According to r2SCAN+rVV10, a polar o-phase (Pca21) ZrO2 (001) film with 2 layers of metal ions and vacuum on both sides (polar axis c, each side gains 2 H2O for every 27 Å² cell, face names follow the film's polarization when cut) (remark: not checked against measurements; the film left that phase as it relaxed, and what it became depends on the search) has an excess stress per face along the cell's 5.06 Å edge (positive if tensile) of -1.46 N/m, an excess stress per face perpendicular to the cell's 5.06 Å edge (positive if tensile) of -1.70 N/m and a magnitude of the shear excess stress per face along the cell's 5.06 Å edge of 0.01 N/m.
According to r2SCAN+rVV10, a free-standing (001) slab of tetragonal (P42/nmc) Hf0.5Zr0.5O2 with 4 cation layers (alternating Hf/Zr planes, 2 F substituting for each of 2 O per 26 Å² per side, indexed to a 3.6 × 3.6 × 5.2 Å cell) (remark: not checked against measurements; the film left that phase as it relaxed, and what it became depends on the search) has an excess stress per face along the cell's 5.06 Å edge (positive if tensile) of 1.70 N/m, an excess stress per face perpendicular to the cell's 5.06 Å edge (positive if tensile) of -1.61 N/m and a magnitude of the shear excess stress per face along the cell's 5.06 Å edge of 0.01 N/m.